Simulation summary

| Formula | Case | Theory | Remark | Result |
|---|---|---|---|---|
| the aqueous cleavage of the Ge-Ge bond of Ge(GeH3)(OH)2-GeH3 (a cluster model of germanium) by HF with H3O⁺ | 3 further explicit waters, etchant at 1 mol/L, its parts already together, associative path | LC-ωPBE-D3(BJ)/SMD//B3LYP-D4 | this method missed its lab check; in ωB97M-V/SMD it lies below a neighboring minimum, so is no barrier from that side | Gibbs free energy of TS3 (2 H transfers) relative to the separated reactants at 25 °C 148.5 kJ mol⁻¹ |
| H3PO4-promoted aqueous-phase hydrolysis of the Si-O linkage in the Si(OSiH3)(OH)F-OSiH3 cluster representing SiO2 | associative pathway, 3 additional explicit waters, etchant concentration 1 mol/L | ωB97M-V/C-PCM//B3LYP-D4 | this method missed its lab check; in ωB97M-V/SMD it lies below a neighboring minimum, so is no barrier from that side | free energy of the H-transfer transition state TS3 relative to the isolated reactants at 25 °C 59.1 kJ mol⁻¹; ΔG(isolated reactants → Si–O cleavage TS4) at 25 °C 54.7 kJ mol⁻¹ |
| aqueous Ge-O scission with H2O2 as the etching species (no O-O cleavage, Ge(OH)3-OGeH3 cluster for GeO2) | associative pathway, 3 additional explicit waters, etchant concentration 1 mol/L | ωB97M-V/SMD//B3LYP-D4 | this method missed its lab check; in ωB97M-V/SMD it lies below a neighboring minimum, so is no barrier from that side | free energy of the H-transfer transition state TS3 relative to the isolated reactants at 25 °C 53.3 kJ mol⁻¹ |
| aqueous reaction PH(O)(OCH2CH3)-OCH2CH3 + H3O⁺ (acid hydrolysis of the P-O bond) | associative pathway, 3 additional explicit waters, etchant concentration 1 mol/L | PBE0-D3(BJ)/SMD//B3LYP-D4 | this method missed its lab check; in ωB97M-V/SMD it lies below a neighboring minimum, so is no barrier from that side; probably too high, as the hydronium must stay beside the bond | ΔG(TS3, P–O cleavage + H transfer) vs. separated reactants at 25 °C 90.5 kJ mol⁻¹ |
| aqueous reaction in which F⁻ breaks the Ge-Ge bond of the Ge model cluster GeH2(OH)-GeH3 | associative pathway, 3 additional explicit waters, etchant concentration 1 mol/L | LC-ωPBE-D3(BJ)/SMD//B3LYP-D4 | this method missed its lab check; no saddle was found, so a constrained structure stands in for it; in ωB97M-V/SMD it lies below a neighboring minimum, so is no barrier from that side | ΔG‡ for Ge-O bond formation via TS3 measured from the separated reactants at 25 °C 131.6 kJ mol⁻¹ |
| aqueous reaction Si(NHSiH3)(NH2)2-NHSiH3 + HF + H3O⁺ (Si–N cleavage, silicon nitride cluster model) | associative route in 1 M pre-associated etchant with 3 extra explicit solvent waters | r²SCAN-D4/SMD//B3LYP-D4 | this method missed its lab check; in ωB97M-V/SMD it lies below a neighboring minimum, so is no barrier from that side | free energy of the H-transfer transition state TS3 relative to the isolated reactants at 25 °C -71.1 kJ mol⁻¹ |
| aqueous cleavage of the Si-N bond of Si(SiH3)(NH2)2-NHSiH3 (a cluster model of silicon-rich nitride) by water | in neat water with 3 additional explicit waters, associative route | ωB97M-V/C-PCM//B3LYP-D4 | this method missed its lab check; in ωB97M-V/SMD it lies below a neighboring minimum, so is no barrier from that side | free energy of the H-transfer transition state TS3 relative to the isolated reactants at 25 °C 36.6 kJ mol⁻¹ |
| aqueous Si(CH3)(OH)2-NHSiH3 + F⁻ reaction (Si–N cleavage, SiCN cluster model) | associative pathway, 3 additional explicit waters, etchant concentration 1 mol/L | PBE0-D3(BJ)/SMD//B3LYP-D4 | this method missed its lab check; in ωB97M-V/SMD it lies below a neighboring minimum, so is no barrier from that side | ΔG(TS3, Si–N cleavage + H transfer) vs. separated reactants at 25 °C 67.0 kJ mol⁻¹ |
| the aqueous cleavage of the Si-O bond of Si(C3H7)(OH)2-OSiH3 (a cluster model of a low-k film or a silane's monolayer) by HF with H3O⁺ | 3 further explicit waters, etchant at 1 mol/L, its parts already together, associative path | LC-ωPBE-D3(BJ)/SMD//B3LYP-D4 | this method missed its lab check; in ωB97M-V/SMD it lies below a neighboring minimum, so is no barrier from that side | TS3 free energy vs. free reactants (Si-O bond rupture, 25 °C) 55.0 kJ mol⁻¹ |
| hydrolytic cleavage of the Ge-Ge bond of GeH(GeH3)F-GeH3 in liquid water (cluster model for Ge) | in neat water with 3 additional explicit waters, associative route | ωB97M-V/SMD//B3LYP-D4 | this method missed its lab check; in ωB97M-V/SMD it lies below a neighboring minimum, so is no barrier from that side | free energy of the H-transfer transition state TS3 relative to the isolated reactants at 25 °C 133.4 kJ mol⁻¹ |
| Si(NHSiH3)2(NH2)-NHSiH3 + H2O reaction in aqueous solution (Si–N cleavage, silicon nitride cluster model) | in neat water with 3 additional explicit waters, associative route | LC-ωPBE-D3(BJ)/SMD//B3LYP-D4 | this method missed its lab check; in ωB97M-V/SMD it lies below a neighboring minimum, so is no barrier from that side | TS3 free energy vs. free reactants (Si-N bond rupture, 25 °C) 21.6 kJ mol⁻¹ |
| splitting of the silicon model compound Si(SiH3)2(OH)-SiH3 at the Si-Si bond by the HF2⁻ anion in water | 1 further explicit water, etchant at 1 mol/L, associative path | PBE0-D3(BJ)/SMD//B3LYP-D4 | this method missed its lab check; in ωB97M-V/SMD it lies below a neighboring minimum, so is no barrier from that side; with so few waters the separated reactants lie too high, so the etchant seems too reactive | free energy of the H-transfer transition state TS3 relative to the isolated reactants at 25 °C 65.6 kJ mol⁻¹ |
| aqueous cleavage of the Sn-O bond of Sn(OH)3-OZn(OH)(H2O)2 (a cluster model of an oxide of In, Ga, Zn or Sn, such as IGZO or ITO) by HF with H3O⁺ | microsolvated by 3 additional H2O, c(preassociated etchant) = 1 mol/L, entering ligand first adds to the metal center | ωB97M-V/C-PCM//B3LYP-D4 | this method missed its lab check; in ωB97M-V/SMD it lies below a neighboring minimum, so is no barrier from that side; includes the metal's uptake of water; the metal may hold too few waters; forms with a further bridge, which can be much lower, were left out | TS3 free energy vs. free reactants (Sn-O bond rupture, 25 °C) -167.5 kJ mol⁻¹ |
| HF-promoted aqueous-phase hydrolysis of the Si-O linkage in the SiF3-OSiH3 cluster representing SiO2 | associative pathway, 3 additional explicit waters, etchant concentration 1 mol/L | LC-ωPBE-D3(BJ)/SMD//B3LYP-D4 | this method missed its lab check; in ωB97M-V/SMD it lies below a neighboring minimum, so is no barrier from that side | Gibbs free energy of TS3 (2 H transfers) relative to the separated reactants at 25 °C 28.8 kJ mol⁻¹ |
| wet-etch reaction in which aqueous F⁻ breaks the Si-Si bond of silicon modeled as a Si(SiH3)2(OH)-SiH3 cluster | 1 further explicit water, etchant at 1 mol/L, associative path | r²SCAN-D4/SMD//B3LYP-D4 | this method missed its lab check; in ωB97M-V/SMD it lies below a neighboring minimum, so is no barrier from that side; with so few waters the separated reactants lie too high, so the etchant seems too reactive | free energy of the H-transfer transition state TS3 relative to the isolated reactants at 25 °C 2.2 kJ mol⁻¹ |
| H2PO4⁻ attack on a TaO(OH)2-OTaO(OH)2 cluster representing Ta2O5 with Ta–O bond rupture in aqueous medium | 3 added explicit waters, c(etchant) = 1 mol/L, via initial addition of the new group to the metal | PBE0-D3(BJ)/SMD//B3LYP-D4 | this method missed its lab check; in ωB97M-V/SMD it lies below a neighboring minimum, so is no barrier from that side; includes the metal's uptake of water; the metal may hold too few waters; forms with a further bridge, which can be much lower, were left out | TS3 free energy vs. free reactants (Ta-O bond rupture, 25 °C) -35.6 kJ mol⁻¹ |
| cleavage of the Si-O bond in SiH2(SiH3)-OH (Si cluster model) by aqueous HF | associative pathway, 3 additional explicit waters, etchant concentration 1 mol/L | DLPNO-CCSD(T)/CBS//B3LYP-D4 plus ωB97M-V/SMD solvation | this method missed its lab check; no saddle was found, so a constrained structure stands in for it | TS3 free energy vs. free reactants (Si-O bond rupture, 25 °C) 12.3 kJ mol⁻¹ |
| H2SO4-promoted Si–N hydrolysis of the silicon nitride model cluster Si(NHSiH3)3-NH2 in water | associative route in 1 M pre-associated etchant with 3 extra explicit solvent waters | ωB97M-V/SMD//B3LYP-D4 | this method missed its lab check; in ωB97M-V/SMD it lies below a neighboring minimum, so is no barrier from that side | free energy of the H-transfer transition state TS3 relative to the isolated reactants at 25 °C -12.4 kJ mol⁻¹ |
| aqueous cleavage of the Ge-O bond of GeF3-OSiH3 (a cluster model of SiGe's oxide) by H2O2 (keeping its O-O bond) | associative pathway, 3 additional explicit waters, etchant concentration 1 mol/L | PBE0-D3(BJ)/SMD//B3LYP-D4 | this method missed its lab check; in ωB97M-V/SMD it lies below a neighboring minimum, so is no barrier from that side | free energy of the H-transfer transition state TS3 relative to the isolated reactants at 25 °C -10.4 kJ mol⁻¹ |
| aqueous Ga-P scission with HF as the etching species (Ga(OH)2(H2O)-PH2 cluster for GaP) | 1 further explicit water, etchant at 1 mol/L, a path on which the metal first binds the new group | PBE0-D3(BJ)/SMD//B3LYP-D4 | this method missed its lab check; in ωB97M-V/SMD it lies below a neighboring minimum, so is no barrier from that side; includes the metal's uptake of water; the metal may hold too few waters | TS3 free energy vs. free reactants (Ga-P bond rupture, 25 °C) -5.0 kJ mol⁻¹ |
| aqueous cleavage of the Zn-O bond of Zn(OH)(H2O)2-OIn(OH)2(H2O) (a cluster model of an oxide of In, Ga, Zn or Sn, such as IGZO or ITO) by oxalic acid | 3 added explicit waters, c(etchant) = 1 mol/L, via initial addition of the new group to the metal | LC-ωPBE-D3(BJ)/SMD//B3LYP-D4 | this method missed its lab check; no saddle was found, so a constrained structure stands in for it; includes the metal's uptake of water; the metal may hold too few waters; forms with a further bridge, which can be much lower, were left out | TS3 free energy vs. free reactants (Zn-O bond rupture, 25 °C) -57.6 kJ mol⁻¹ |
| F⁻-induced Si–N bond scission in Si(OH)2F-NHSiH3 (a cluster representing silicon nitride) in water | associative pathway, 3 additional explicit waters, etchant concentration 1 mol/L | ωB97M-V/C-PCM//B3LYP-D4 | this method missed its lab check; in ωB97M-V/SMD it lies below a neighboring minimum, so is no barrier from that side | free energy of the H-transfer transition state TS3 relative to the isolated reactants at 25 °C 42.8 kJ mol⁻¹; ΔG(isolated reactants → Si–N cleavage TS4) at 25 °C 30.3 kJ mol⁻¹ |
| HF2⁻ attack on a Ga(OH)2(H2O)-PH2 cluster representing GaP with Ga–P bond rupture in aqueous medium | 3 added explicit waters, c(etchant) = 1 mol/L, via initial addition of the new group to the metal | r²SCAN-D4/SMD//B3LYP-D4 | this method missed its lab check; in ωB97M-V/SMD it lies below a neighboring minimum, so is no barrier from that side; includes the metal's uptake of water; the metal may hold too few waters | TS3 free energy vs. free reactants (Ga-P bond rupture, 25 °C) -17.3 kJ mol⁻¹ |
| SiON wet-etch step in which HF cleaves the Si-N bond of the model cluster Si(OSiH3)(NH2)2-NHSiH3 in water | associative pathway, 3 additional explicit waters, etchant concentration 1 mol/L | PBE0-D3(BJ)/SMD//B3LYP-D4 | this method missed its lab check; in ωB97M-V/SMD it lies below a neighboring minimum, so is no barrier from that side | free energy of the H-transfer transition state TS3 relative to the isolated reactants at 25 °C -27.1 kJ mol⁻¹ |